Computed values

A scandium–hydrogen defect pair (Sc(Hf)–Hᵢ) in monoclinic hafnia (net spin 1 μB at charge -1 and 0 μB at charge -2) was studied in HISS (remark: one charge is never the lowest (negative U); the pair isn't bound at some charges; such values missed their lab check), where its vertical optical ionization energy, electron to the conduction band, initial charge state -2 equals 4.94 eV. Within r²SCAN, iridium at the aluminum position (Ir(Al)) in alpha-aluminum oxide in R3̄c (net spin 0 μB at charge 0 and 1 μB at charge -1) (remark: such energies were too low in their lab check) is found to have a vertical optical ionization energy, electron to the conduction band, initial charge state -1 of 3.34 eV and a vertical emission energy for radiative capture of a hole by the defect in charge state -1 of 3.81 eV. Within HSE06, platinum at an interstitial site (Ptᵢ) in alpha-quartz silica in P3₂21 (net spin 0 μB at charge 0 and 1 μB at charge -1) (remark: one charge is never the lowest (negative U); such energies were too low in their lab check) is found to have a vertical optical ionization energy, electron to the conduction band, initial charge state -1 of 3.43 eV and a vertical emission energy for radiative capture of a hole by the defect in charge state -1 of 4.39 eV. Mercury at the zirconium position (Hg(Zr)) in baddeleyite (zirconium dioxide) (net spin 0 μB at charge +2 and 1 μB at charge +1) was studied in r²SCAN (remark: the host also self-traps holes; such energies were too low in their lab check), where its E_opt (vertical), hole photoionization to the valence band from charge +2 equals 1.02 eV.